First-principles data

With r2SCAN, we obtain for TiCoNi2 [I4/mmm] a N(EF) of 0.36 per eV per atom.

Calculations on Cu₂Ge [P4/nmm, #129] with r2SCAN yield a N(EF) of 0.34 per eV per atom.

Calculations on GdCuSn [P63mc] with r2SCAN yield a N(EF) of 0.11 per eV per atom.

With r2SCAN+rVV10, we obtain for BaAg₂CrSe₄ [I222, #23] a N(EF) of 0.15 per eV per atom.

Calculations on Hf3RuPd2 [P4/mmm] with r2SCAN yield a N(EF) of 0.56 per eV per atom.

With r2SCAN+rVV10, we obtain for La₆Ru₂PdBr₃ [C2/m, #12] a N(EF) of 0.37 per eV per atom.

With r2SCAN, we obtain for Ta₂WRh [P4/mmm, #123] a N(EF) of 0.65 per eV per atom.

With r2SCAN, we obtain for Sc2C [Fd-3m] a N(EF) of 0.55 per eV per atom.

Calculations on Ag₅Zn₂Al₂ [P1̄, #2] with r2SCAN yield a N(EF) of 0.24 per eV per atom.

With r2SCAN, we obtain for Ba₂IrZn₃Sn₄ [P4̄m2, #115] a N(EF) of 0.52 per eV per atom.

Calculations on RhPt3Cu [P21/m] with r2SCAN yield a N(EF) of 1.23 per eV per atom.

Calculations on Rh₅CuAl₆ [Immm, #71] with r2SCAN yield a N(EF) of 0.30 per eV per atom.

With r2SCAN, we obtain for Ca₄Pd₃Ga [Pmm2, #25] a N(EF) of 0.32 per eV per atom.

Calculations on Ni₂BiAs [Pbcm, #57] with r2SCAN yield a N(EF) of 0.58 per eV per atom.

Calculations on BaAgCu₂F₈ [I4̄, #82] with r2SCAN+U yield a N(EF) of 0.35 per eV per atom.

Calculations on Hf₅Al₃N [P6₃/mcm, #193] with r2SCAN yield a N(EF) of 0.56 per eV per atom.